Task: estimate the r2SCAN meta-GGA result for an O atom (bonded to 2 In, 1 Ga and 1 Zn; 3.26 Å from the defect) at an O vacancy (charge 0; the missing O was bonded to 1 In, 1 Ga and 1 Zn; nearest metals Ga at 1.5 Å, In at 1.9 Å, Zn at 3.0 Å, Zn at 3.4 Å and Zn at 3.7 Å) in underdense amorphous InGaZnO4 of density 5.24 g/cm³ (remark: not checked against measurements; a learned potential made the glass; with the core hole its sign may differ).
Answer: O 1s binding energy shift in the initial-state approximation, relative to the O mean in the pristine film 0.08 eV and O 1s binding energy shift in the initial-state approximation, relative to the same atom without the defect -0.13 eV

Q: What does harmonic transition-state theory on r2SCAN+rVV10//rev-vdW-DF2 give for the ALD surface step IrH* + H* → Ir* + H2* on the Al/Ir-terminated IrAl(110) slab (remark: the same calculation in rev-vdW-DF2 missed its lab check on barriers; no saddle was found on the path)?
A: The log₁₀(k1/s⁻¹), forward step, per site with θ = 1 for each adsorbed reactant, T = 200 °C is 1.5, the log₁₀(k1/s⁻¹), forward step, per site with θ = 1 for each adsorbed reactant, T = 300 °C is 4.2, the log₁₀(k1/s⁻¹), forward step, per site with θ = 1 for each adsorbed reactant, T = 400 °C is 6.0 and the lg(k_rev/s⁻¹) at 300 °C, site-normalised, unit coverages is 13.1.

Task: estimate the HSE06 hybrid DFT result for Si on the N site (SiN) in β-trisilicon tetranitride (charge 0, spin 1/2, on the N site with 3 Si at a mean 1.73 Å, about C3h symmetry, nucleus: Si with 3 N at 1.72 to 1.73 Å and 1 Si at 2.12 Å, 2.12 Å from the atom with the most spin, mean of 3 alike) (remark: this charge is never the stable one; the isotropic part lacks core polarization).
Answer: ²⁹Si A-tensor principal component of least magnitude 31.8 MHz, ²⁹Si principal hyperfine coupling constant (intermediate in magnitude) 34.9 MHz and silicon-29 hyperfine interaction along the principal axis of strongest coupling 39.6 MHz

Task: estimate the r2SCAN-D4//ωB97X-D3(BJ) result for gaseous BH2Br (name: bromoborane) (remark: this method's mean absolute error is over its lab check's limit).
Answer: vertical ionisation energy (VIE) 10.65 eV

Q: What does ωB97M-V//ωB97X-D3(BJ) give for the gas-phase reaction Al(CH3)3 + Si(NH2)4 → Al(CH3)2(NH2) + Si(CH3)(NH2)3 (second reactant: a molecular model of an amino group; surface modeled: silicon nitride) (remark: not checked against measurements)?
A: The activation enthalpy at 298 K relative to the separated reactants on the singlet surface is 29.2 kJ mol⁻¹.

Task: estimate the HSE06 hybrid DFT result for an interstitial Fe atom (Fe_i) in α-gallium(III) nitride (most favourable atomic arrangement for each defect charge) (remark: not checked against measurements).
Answer: trace of the relaxation volume tensor for q = +1, EF at the VBM 11.5 Å^3, relaxation volume in charge state +1 with the Fermi level at the conduction band minimum 17.6 Å^3, strain derivative of the defect formation energy, dE_f/dε, for biaxial tension in the (001) plane, q = +1, EF at the VBM -274 meV/% and linear coefficient of E_f(ε) for uniaxial stress in the [100] direction, ε > 0 in tension, charge state +1, εF at the VBM -93 meV/%

Task: estimate the DD-r2SCAN result for a Ni-for-Ga substitution (NiGa) in zincblende gallium(III) arsenide (F-43m) (total spin moment of 3 μB in the 0 charge state and 2 μB in the -1 charge state) (remark: such barriers missed their lab check, and real ones can be far lower).
Answer: non-radiative electron-capture barrier by Marcus theory, starting from charge state 0 1.67 eV and Marcus barrier for valence-band hole capture by the -1 charge state 0.02 eV

Q: What does HSE06 ΔSCF give for a Si atom (bonded to 1 N at 1.82 Å and 3 Si at 2.37 to 2.42 Å; bonded to the added N; 2.0 Å into the Si from the interface) at a Si dangling bond (backed by three Si, a centre of the Pb family) with N in place of the Si (charge 0; 1.1 Å into the Si from the interface) in a stack of SiO2/Si(001) stack (structure 3) (remark: atoms' shifts narrowly missed their lab check; one small model of the interface; the frozen core made Si's shifts 12% too large in test molecules)?
A: The Si 2p binding energy shift with respect to the average in the interior of defect-free silicon is 0.82 eV.

Q: What does rev-vdW-DF2 give for CH3CC* on the Si-terminated hexagonal MoSi2(10-11) surface?
A: The net QTAIM charge on the adsorbate is -2.23 e, the ΔΦ_ads at an area of 1.07 nm² per adsorbate is -0.28 eV and the highest harmonic vibrational frequency of the adsorbate is 2997 cm⁻¹.

Task: estimate the B2GP-PLYP-D3(BJ)//ωB97X-D3(BJ) result for the gas-phase dissociation SnMe4 → SnMe3 + CH3 (remark: not checked against measurements).
Answer: bond cleavage energy at 0 K 2.93 eV

Q: What does rev-vdW-DF2 give for the reaction MoOCl4* + Si(CH3)3* → MoOCl3* + SiCl(CH3)3* on Mo(110) (remark: this method missed its lab check; the barrier may be far too high, as the path may not begin at the reactant's lowest pose; only an estimate, as no saddle converged)?
A: The activation energy Ea (reference: reactants adsorbed separately) is 2.29 eV.

Q: What does ωB97M-V/SMD//B3LYP-D4 with 12 explicit outer waters give for the aqueous equilibrium [Bi(OH)3(H2O)] ⇌ [Bi(OH)4]⁻ + H⁺ (remark: this method missed its lab check; the method's mean absolute error on like measurements is 1.6 log units)?
A: The pKa value at 25 °C is 11.4 and the ΔrG° at 25 °C is 65.3 kJ mol⁻¹.

Q: What does rev-vdW-DF2 give for Al(Me-amd) adsorbed on Rh(111) (Me-amd: N,N'-dimethylacetamidinate)?
A: The net QTAIM charge on the adsorbate is 1.27 e, the ΔΦ_ads at an area of 1.01 nm² per adsorbate is -1.60 eV and the highest harmonic vibrational frequency of the adsorbate is 3053 cm⁻¹.

Q: What does r2SCAN meta-GGA give for an O atom (bonded to 3 Ga; 2.90 Å from the defect) at an O vacancy (charge 0; the missing O was bonded to 3 Ga; nearest metals Ga at 1.6 Å, Ga at 1.6 Å, Ga at 1.9 Å, Ga at 3.4 Å and Ga at 3.5 Å) in amorphous Ga2O3 (remark: such values missed their lab check; a learned potential made the glass)?
A: The ¹⁷O quadrupolar coupling constant C_Q is 6.23 MHz and the EFG asymmetry parameter η is 0.31.

Q: What does HSE06 ΔSCF on r2SCAN+rVV10 geometries give for a surface O atom (bonded to Zr, and to Hf of the adsorbate; 0.4 Å above the adsorbate-free surface's top heavy atom) beside the adsorbed product of the step O-H* + O-Hf(C5H5)(NMe2)2* → (O)2Hf(C5H5)(NMe2)* + HNMe2 (earlier: HfCp(NMe2)3 binds at O-H and loses NMe2 as HNMe2) on (-111)-oriented monoclinic ZrO2 after surface hydroxylation (4.5 × 10¹⁴ OH/cm² in bridging sites) (0.75 nm⁻² coverage) (remark: its lab check passed, but had no case like this; the product may have lower forms)?
A: The O 1s binding energy (referenced to the vacuum level of the adsorbate-free surface, calibrated to one measured line) is 534.19 eV and the EB(O 1s) − EB(substrate O 1s) is -0.44 eV.

Q: What does PBEsol on r2SCAN+rVV10 geometries give for free-standing α-Al2O3 in the corundum structure (R-3c, (10-10) slab, thickness = 8 cation layers) (indexed on a 4.8 × 4.8 × 13.0 Å cell, 2×1 cell, bare, doped with 1 Y for Al per 123 Å² cell, dopants in the second cation layer) (remark: not checked against measurements)?
A: The solution energy (taking up bixbyite Y2O3 and giving off corundum) is -0.913 eV per Y and the E_vac offset change vs. undoped film (dopant-side face − far face) is 0.08 eV.

Q: What does RPBE + transition-state theory with r2SCAN vibrations give for Hf vacancy in HfSi2 (Cmcm) (remark: the same calculation in r2SCAN missed its lab check on diffusion in compounds; a lower path may exist)?
A: The base-10 logarithm of the a-axis defect diffusivity in cm²/s at 300 °C is -45.0.

Q: What does ωB97X-D3(BJ) give for gaseous YF3 (name: yttrium trifluoride)?
A: The Hirshfeld charge q(Y) is 1.14 e and the Hirshfeld atomic charge of each F is -0.38 e.

Q: What does harmonic transition-state theory on rev-vdW-DF2 give for the elementary step SiF2I* + * → SiFI* + F* on Mo3Si(110) with Si termination (remark: this method missed its lab check on barriers)?
A: The log10 k_fwd (s⁻¹) at 200 °C is 4.3, the log10 k_fwd (s⁻¹) at 300 °C is 5.8, the log10 k_fwd (s⁻¹) at 400 °C is 6.8 and the lg(k_rev/s⁻¹) at 300 °C, site-normalised, unit coverages is 9.2.

Task: estimate the transition-state theory on optB88-vdW//r2SCAN+rVV10 result for 3-hexyne adsorbed on TiN(111) with θ(O) = 1 at the next N sites and θ(H) = 1/3 on top of the O (0.93 nm² supercell, gas pressure 10 Pa) (remark: not checked against measurements).
Answer: log10 of the equilibrium fractional coverage of the molecular (non-dissociated) precursor state at 250 °C, ignoring its reactions -4.5

Q: What does r2SCAN meta-GGA give for a pair of substitutional copper (replacing aluminum) and interstitial oxygen atoms in Al (aluminium) (Fm-3m) (108-site cell, 2.17 Å separation, no common host neighbours, O with 3 Al neighbours) (remark: not checked against measurements)?
A: The E_bind (> 0 attractive, < 0 repulsive) is -0.288 eV.

Task: estimate the transition-state theory on r2SCAN+rVV10 result for one HF molecule in amorphous Si4O5N2 (at one cell's bottleneck, in a ring of 8 Si, 1 N and 7 O atoms, centred 2.34 Å from the nearest atom of the undisturbed glass, closest contact H to O 1.80 Å) (remark: not checked against measurements; a learned potential made the glass; may hold only below about 10^3 Pa; for the intact gas, which may also react with the glass; one of the path's saddles is unconfirmed, so the barrier may be too low; the top is approximate, as no saddle converged; uncertain by an order of magnitude or more; a real film may be far more permeable).
Answer: common logarithm of that cell's permeation coefficient in mol/(m s Pa) for a dilute gas at 25 °C -15.0

Task: estimate the B3LYP-D4/C-PCM result for the aqueous cleavage of the Si-H bond of Si(SiH3)3-H (a cluster model of silicon) by water (helped by HF) (3 further explicit waters, etchant at 1 mol/L, associative path) (remark: this method missed its lab check).
Answer: rise in G at 25 °C evaluated between the same two points as the ωB97M-V barrier 146.7 kJ mol⁻¹

Q: What does transition-state theory on r2SCAN on r2SCAN+rVV10 geometries give for one Ar atom in a-SiO2 (1 OH per 6 Si, Si36O75H6 supercell) (remark: not checked against measurements; the glass is a bond-switching model; uncertain by an order of magnitude or more; a real film may be far more permeable)?
A: The log10 P (P in mol m⁻¹ s⁻¹ Pa⁻¹, dilute gas, 25 °C, median of 5 cells) is -33.5, the log10 P (P in mol m⁻¹ s⁻¹ Pa⁻¹, dilute gas, 200 °C, median of 5 cells) is -26.3 and the log10 P (P in mol m⁻¹ s⁻¹ Pa⁻¹, dilute gas, 400 °C, median of 5 cells) is -22.6.

Q: What does RPBE//rev-vdW-DF2 give for the reaction CH3CHCH* → CH2CHCH* + H* on Si-terminated CoSi2(111)?
A: The transition-state energy relative to the adsorbed reactant is 1.29 eV.

Q: What does one-shot HSE06 on r2SCAN+rVV10 orbitals and geometries give for a Pbcn HfO2 (100) slab in vacuum (6 cation layers) (clean slab, indexed to a 4.9 × 5.7 × 5.2 Å bulk cell) (remark: not checked against measurements)?
A: The surface formation energy (mean of both faces) is 1.9 J m-2, the energy above the bulk monoclinic (P21/c) polymorph is 667.6 meV per cation and the parent bulk phase energy with the monoclinic (P21/c) bulk set to zero is 65.4 meV per cation.

Q: What does PBEsol on r2SCAN+rVV10 geometries give for Ca-deficient perovskite CaTiO3 with 1 Ca-site vacancy and 1 Ca-site Ti per 8 f.u. (lowest arrangement found, stress-free, space group Pmm2, pseudocubic axes a ≤ b ≤ c) (remark: not checked against measurements)?
A: The ⟨Z*aa⟩ of O is -3.05 e, the site-averaged b-axis Born effective charge of oxygen is -3.02 e and the average c-axis Born charge of oxygen is -2.63 e.

Task: estimate the scalar-relativistic PBE0 result for a neutral Ca atom interacting with a neutral Pt atom in vacuum (head-on impact, CM-frame energies, lowest electronic state obtained) (remark: not checked against measurements; lacks spin-orbit coupling, which matters here).
Answer: minimum internuclear distance at a collision energy of 1 eV 1.726 angstrom, minimum internuclear distance at a collision energy of 3 eV 1.657 angstrom, minimum internuclear distance at a collision energy of 10 eV 1.512 angstrom, minimum internuclear distance at a collision energy of 30 eV 1.321 angstrom and minimum internuclear distance at a collision energy of 100 eV 1.076 angstrom

Q: What does RPBE give for Nb (Im-3m) (remark: not checked against measurements; the phonons aren't converged)?
A: The e-ph coupling constant is 1.35, the transport electron-phonon coupling constant λtr is 1.24 and the logarithmic average phonon frequency ω_log is 12.3 meV.
Experiment gives Nb (Im-3m) an electron–phonon coupling constant of 0.97 (empirical, from tunnelling and Tc data).

Q: What does HSE06 hybrid DFT give for interstitial Ru in HfSiO4 (I41/amd) (remark: a lower state may be missing; this method missed its lab check on levels)?
A: The emission bandwidth at room temperature for hole capture by a center of charge +1 is 0.86 eV.

Q: What does scalar-relativistic Hartree-Fock give for an isolated pair of neutral C and Pt atoms (lowest electronic state found, relative to the separate atoms) (remark: not checked against measurements)?
A: The interaction potential at an internuclear distance of 0.5 Å is 724.8 eV, the interaction potential at an internuclear distance of 0.6 Å is 406.3 eV and the interaction potential at an internuclear distance of 0.7 Å is 229.4 eV.

Q: What does r2SCAN with HSE06 band edges give for Ta on Nb's site in B-Nb2O5 (C2/c) (remark: a further charge may be stable)?
A: The stable dopant charge state q (the only one) is 0.00 e.